First-principles data

## tetragonal Sr₂Pd₃InSb₄ in P4̄m2
r2SCAN+rVV10 results
density: 7.49 g/cm³

## monoclinic BiAsO₃ in P2₁/c
r2SCAN results
density: 6.84 g/cm³

## orthorhombic CaO₂ in Cmcm
r2SCAN results
density: 2.85 g/cm³
observed: CaO2 (I4/mmm): density = 3.23 g/cm³

## TlPu3F10 in C2/m
r2SCAN results
density: 8.38 g/cm³